Simulation summary

Task: estimate the LAK ΔSCF on r2SCAN geometries result for an O atom (neighbours Ga at 1.82 Å (which has 4 O), Zn at 1.91 Å (4 O), In at 2.27 Å (6 O); 1.47 Å from the defect) at an O vacancy (charge +2; the missing O was bonded to 1 In and 2 Ga; nearest metals Ga at 1.9 Å, Ga at 2.2 Å, In at 2.3 Å, Zn at 2.8 Å and Zn at 2.9 Å) in amorphous InGaZnO4 (remark: not checked against measurements; a learned potential made the glass; without the cell's charged background, about 0.2 eV higher per unit of positive charge).
Answer: core-level O 1s binding-energy shift (relative to its element's mean in the defect-free film) 0.42 eV